Calculated properties

germanium (100)-(2×1) surface passivated with one OH and one H per dimer, OH groups in a line on one side of the dimer row, reaction O-H* + SiCl4 → O-SiCl3* + HCl (first ligand exchange), 1.28 nm² cell / r2SCAN+rVV10 / interatomic distance of the newly created Si-O bond in the reaction product: 1.59 Å
non-crystalline In–Ga–Zn oxide with [In]:[Ga]:[Zn] = 1:3:6, O atom (of a hydroxyl; neighbours Zn at 1.96 Å (which has 4 O), Zn at 2.01 Å (4 O); H at 0.969 Å; 0.97 Å from the defect) at interstitial H (charge -1; as a hydroxyl; nearest metals Ga at 2.3 Å, Zn at 2.3 Å, Zn at 2.6 Å, Zn at 2.7 Å and Zn at 2.8 Å) / DFT-r2SCAN (remark: such values missed their lab check; a learned potential made the glass; metals trap two of the electrons, and in HSE06 such forms are almost never as stable as charge +1) / ¹⁷O C_Q: -6.17 MHz / quadrupolar asymmetry parameter ηQ: 0.48
aqueous conversion of [VOF2(OH)2]²⁻ (square pyramidal, doublet) to [VOF2(OH)2]²⁻ (trigonal bipyramidal, doublet) / ωB97M-V/SMD//B3LYP-D4 with 12 explicit outer waters and a learned potential's vibrations (remark: not checked against measurements; unsure by about 10 kJ/mol) / standard Gibbs free energy change at 25 °C: 10.0 kJ mol⁻¹
AlSb:O (F-43m, [O] = 1.1×10²¹ cm⁻³, 6.25% of the Sb sublattice), periodic array of neutral dopants, at the undoped r2SCAN+rVV10 lattice, site symmetry 3m, no spin-orbit coupling / HSE06 on r2SCAN geometries (remark: not checked against measurements) / VBM shift upon doping, with host-core alignment: -0.050 eV / valence-band-edge spectral weight after doping: 68 % / O contribution to the valence band maximum: 0.9 % / VBM spin splitting (minority − majority): -0.012 eV / CBM shift upon doping, with host-core alignment: 0.032 eV / unfolded weight at the conduction band edge Ec: 73 %
HCOOH(ads) → HCOO(ads) + H(ads) on Mo(321) at a C₆H₆ precoverage of 1.2 nm⁻², 1.67 nm² cell / rev-vdW-DF2 (remark: not checked against measurements) / ΔE of reaction with adsorbates at infinite separation: -1.43 eV
clean Ta(110) single-crystal surface, ordered monolayer of the alkyne C14H26 (R-C≡CH → RCC* + ½ H2, R = dodecyl), 5.21 molecules per nm², 2 per cell / optB88-vdW on rev-vdW-DF2 geometries (remark: this kind of calculation missed its lab check; such changes were mostly too negative; noisy by about 0.05 eV) / work function shift ΔΦ on coating: -0.89 eV
hydrogenated amorphous silicon carbide (SiC:H) with 42% H (modelled as Si40C44H60), reaction Si-C + HBr → Si-Br + H-C of one molecule with one Si-C bond, at one 1.89 Å bond picked for a low product, with the attacked Si bonded to 4 C, and the leaving C to 1 H and 3 Si at angles of 84°, 113° and 116° to the bond / PBE0-D3(BJ) on r2SCAN+rVV10 geometries (remark: not checked against measurements; the glass is a bond-switching model) / encounter complex energy relative to the infinitely separated molecule and glass: 0.13 eV
rupture of the Si–N linkage upon OH⁻ attack on Si(NH₂)₃–NH₂ (a molecular model of silicon nitride) in aqueous media, 2 further explicit waters, etchant at 1 mol/L, associative path / B3LYP-D4/C-PCM (remark: this method missed its lab check; ωB97M-V's Si-N barriers are far below those from measured etch rates) / increase in Gibbs energy at 25 °C across the pair of points setting the barrier in ωB97M-V: 82.2 kJ mol⁻¹
Si(110) with every atop Si site capped by one H atom, ordered monolayer of the alkyne C14H26 (Si-H* + R-C≡CH → Si-CH=CHR*, R = dodecyl) / optB88-vdW on rev-vdW-DF2 geometries (remark: this kind of calculation missed its lab check) / energetically most favourable coverage on a per-molecule basis, of 3.19 and 4.79: 3.19 molecules/nm²
cobalt monosilicide (CoSi) [P2₁3], N bound to the Co vacancy, N next to 3 Si and 1 Co, including the vacancy's formation, N taken from NH3 with release of H2, removed Co referred to the pure element / PBEsol on rescaled r2SCAN geometries (remark: not checked against measurements) / dissolution energy neglecting zero-point vibrations: 4.74 eV / solution energy with zero-point vibrational energy (ZPVE) evaluated at the r2SCAN level: 4.34 eV
gallium nitride (GaN) [P6₃mc], H interstitial at the perfect 1/3⟨11-20⟩(0001) screw dislocation, Burgers vector 1/3⟨11-20⟩, line along ⟨11-20⟩, core structure: shuffle set, in the middle of a six-membered ring, one defect per 12.7 Å of line / DFT-r2SCAN (remark: not checked against measurements) / core-site defect level (+1/0) above bulk Ev: 1.87 eV / core-site defect level (0/-1) above bulk Ev: 1.98 eV / (+1/-1) transition level above the bulk valence band maximum for the defect in bulk material: 2.23 eV
the reaction Rh(cod)(Cp)* → Rh(cyclo[CH2CH2CHCHCH2CHCHCH])(Cp)* + H* on Rh(211) precovered with 7.3 CO per nm², 1.78 nm² cell, cod: 1,5-cyclooctadiene / harmonic transition-state theory on rev-vdW-DF2 (remark: this method missed its lab check on clean surfaces' barriers; the barrier may be far too high, as the path may not begin at the reactant's lowest pose; may be too fast, as any rise to the separated fragments isn't counted) / log10 of the reactive sticking coefficient at 300 °C, neglecting site blocking by the layer: 0.0
bare Ru(0001), O atom (bonded to C and Hf) of intact adsorbed Hf(OEt)4, coverage 0.63 per nm² / PBEsol ΔSCF on r2SCAN+rVV10 geometries (remark: not checked against measurements) / core-level O 1s binding-energy shift (relative to O bonded to C and Hf in gaseous Hf(OEt)4, a mean over 4 such atoms, after adding the adsorbate-free surface's work function): -0.34 eV
added sulfur atom in amorphous TiN, in one cell, at the most stable site, with nearby atoms Ti 2.43, Ti 2.46, Ti 2.47, Ti 2.48, Ti 2.52, Ti 2.59 Å away, without zero-point energy / PBEsol on rescaled r2SCAN geometries (remark: not checked against measurements; a site's energy may be too low, if the glass itself settled; a most stable site has a host atom moved to another place, and a lower one may have been missed; a learned potential made the glass) / ΔE_sol per atom from triplet S₂(g) at the lowest-energy site: -3.18 eV
α-alumina [R3̄c], C_O–Zn_Al, charge +1, atom: C with 2 O at 1.56 to 1.57 Å, 1 Zn at 2.01 Å and 2 Al at 2.02 to 2.16 Å, part of the defect / r2SCAN ΔSCF (remark: such values missed their lab check; less sure, as charge may have moved towards the hole) / C 1s core-level shift with respect to C_Al in the +1 charge state: -5.62 eV / final-state screening term in ΔEB(C 1s) relative to C_Al(q = +1): -0.52 eV
Ti(NMe2)4 adsorbed on bare bixbyite In2O3(111), coverage 0.56 per nm², intact / ωB97M-V//r2SCAN+rVV10 (remark: not checked against measurements) / adsorption energy E_ads (negative = exothermic): -2.86 eV
gaseous BH2Me, name: methylborane / G0W0@ωB97X-D3(BJ)//ωB97X-D3(BJ) / ionisation energy of occupied level 1, counted from the highest, degenerate levels grouped: 12.2 eV / ionisation energy of occupied level 2, counted from the highest, degenerate levels grouped: 12.4 eV / ionisation energy of occupied level 3, counted from the highest, degenerate levels grouped: 14.4 eV / ionisation energy of occupied level 4, counted from the highest, degenerate levels grouped: 15.0 eV / ionisation energy of occupied level 5, counted from the highest, degenerate levels grouped: 17.1 eV
molybdenum phosphide (MoP) [P6̄m2], Sc impurity, rich limits set by the pure elements or spontaneous vacancies, ignoring other compounds / RPBE on r2SCAN geometries (remark: the same calculation in r2SCAN missed its lab check; this route is in doubt) / activation energy for Mo-vacancy-mediated diffusion at equilibrium under Mo-rich conditions, referenced to the most stable site: 5.78 eV / equilibrium activation energy for diffusion by the Mo vacancy mechanism, relative to its most stable site (P-rich limit): 4.52 eV
clean Ni(111) single-crystal surface, ordered monolayer of the thiol C12H26S (R-SH → RS* + ½ H2, R = dodecyl) / r2SCAN+rVV10 on rev-vdW-DF2 geometries (remark: not checked against measurements; a small difference, which magnifies errors; at one density or more, not fully relaxed) / ΔE_rxn per additional molecule for a coverage change from 4.81 to 5.50 nm⁻² (exothermic if negative): -3.2 eV
zinc-blende GaAs [F-43m], As on Ga's site next to Ga on As's site, charge +1, spin 1/2, about Cs symmetry, nucleus: Ga with 3 Ga at 2.39 to 2.49 Å and 1 As at 2.52 Å, part of the defect and with the most spin / PBEsol on HSE06 geometries (remark: probably depends on the cell's size; sensitive to the k-mesh) / spin density integrated over the atom's Voronoi cell: 0.166 electrons
B substituting for W in amorphous W₃₉Si₂₃N₃₈, mean over sites / RPBE on r2SCAN geometries (remark: not checked against measurements; a learned potential made the glass; sites were chosen for an easy hop of the host's atom) / migration energy for exchange with a neighbouring W vacancy: 1.14 eV
IrAl₃ [P6₃/mmc], Na3As-type structure, in tension along [10-10], other stresses relaxed / RPBE / true axial stress σt under 11.2% tensile strain: 7.88 GPa / true axial stress σt under 11.6% tensile strain: 7.86 GPa / true axial stress σt under 11.9% tensile strain: 6.24 GPa / true axial stress σt under 12.5% tensile strain: 4.44 GPa
monoclinic HfO2 [P21/c], vanadium (V, which isn't a vacancy) on Hf's site, charge 0, spin 1/2, about C1 symmetry, nucleus: V with 7 O at 1.84 to 2.34 Å, part of the defect and with the most spin / r2SCAN on HSE06 geometries (remark: not checked against measurements) / CQ(⁵¹V): 9.74 MHz
product complex of the gas-phase abstraction Rh(EtCp)(CO)2 + O → Rh(cyclo[C(CHCH3)CHCHCHCH])(CO)2 + OH, triplet / ωB97M-V//ωB97X-D3(BJ) (remark: not checked against measurements) / ΔH(298 K) relative to separated reactants: -133.6 kJ mol⁻¹